Calculated properties

[HSE06 on r2SCAN geometries] glassy InGaZnO4, O atom (bonded to 1 Ga and 3 Zn; to 1 In, 1 Ga and 3 Zn without the defect; 3.18 Å from the defect) at an O vacancy (charge 0; the missing O was bonded to 1 Ga and 3 Zn; nearest metals Zn at 1.7 Å, Zn at 1.8 Å, Ga at 1.8 Å, Zn at 2.6 Å and In at 3.4 Å) (remark: such values missed their lab check; a learned potential made the glass; the sign means little, as η is near 1): ¹⁷O C_Q = -2.38 MHz